Computed values

a-HfO₂/a-In₃GaZn₂O₈ stack, In atom (bonded to 5 O at 2.00 to 2.28 Å; 3.6 Å from the defect's centre; 2.9 Å into the amorphous In3GaZn2O8 from the interface) at N on O's site with added H (charge +5; spin moment 1 μB; 1.8 Å into the amorphous In3GaZn2O8 from the interface) in a stack
functional: PBEsol ΔSCF on HSE06 geometries
remark: atoms' shifts narrowly missed their lab check; one small model of the interface; includes a wider rearrangement of the stack; atoms move off their sites
initial-state contribution to the In 3d core-level shift relative to the same atom without the defect: 0.98 eV
final-state relaxation contribution to the In 3d BE shift vs. the same atom with no defect: -0.08 eV